Simulation summary

CoIF2 in C2/m
functional: HSE06
computed E$_{gap}$: 0.00 eV

C6H18Cl2CoN18O4 in P1
functional: r2SCAN+rVV10
conduction-band density-of-states effective mass: 16 m_0
effective density of states in the conduction band at 300 K: 1.6e+21 per cm³
energy separation to the next conduction band of the same spin: 1.39 eV
energy distance to the bottom of the conduction band of opposite spin: 1.04 eV
valence band DOS mass: 17 m_0
hole effective density of states (Nv) at 300 K: 1.7e+21 per cm³

C19H14F3N3 in P-1
functional: r2SCAN+rVV10
occupation n_2p per C atom: 2.7
occupied C 2p band center relative to the valence band maximum: -5.33 eV
occupation n_1s per H atom: 0.7
occupied H 1s band center relative to the valence band maximum: -5.87 eV
occupation n_2p per N atom: 3.3
occupied N 2p band center relative to the valence band maximum: -4.55 eV

C$_{10}$H$_8$O$_6$Zn in No. 15
functional: r2SCAN+rVV10
E(VB) − E(VB−1): 0.00 eV

HgBiAs in R3m
functional: r2SCAN+rVV10
E$_{form}$: 0.07 eV/atom

CePu2Br8 in Cm
functional: r2SCAN+U
shortest Ce–Br bond length: 2.96 Å
shortest Pu–Br bond length: 2.99 Å

Na6TiI8 in R-3m
functional: r2SCAN+U+rVV10
m$_e$*: 11.00 m_0

LaAg$_2$Zn in No. 15
functional: r²SCAN
E$_{form}$: -0.27 eV/atom